First-principles data

## AlHfRu₂ [Fm-3m, No. 225]
r²SCAN results
shear modulus: 88 GPa
Young's modulus: 231 GPa